Compound; Symmetry; Case; Method; Result
ZnGeNAs; P3m1; at 7.5 GPa; GGA-PBE; mean density of states in a window of roughly ±0.2 eV centred on E_F 0.498 states/eV per atom
NiAl; #166; on the lattice of AlCu; DFT-LDA; "mean density of states in a window of roughly ±0.2 eV centred on E_F 0.464 states/eV per atom; mean magnitude of the group velocity on the Fermi surface 5.685 10⁵ m/s; largest atomic spin magnetic moment 0.000 Bohr magnetons"
CaIrO3; Cmcm; +1% biaxial strain in the (001) plane, other dimensions held; GGA-PBE; "mean density of states in a window of roughly ±0.2 eV centred on E_F 0.490 states/eV per atom; spin polarization near the Fermi level -25.40 %; largest atomic spin magnetic moment 0.353 Bohr magnetons; strain energy 2.455 meV atom⁻¹; average in-plane normal stress (+ tensile, − compressive) 3.647 GPa"
NiPt3Ge2Si2; #6; +1.5% shear strain between [010] and [100]; WC; mean density of states in a window of roughly ±0.2 eV centred on E_F 0.283 states/eV per atom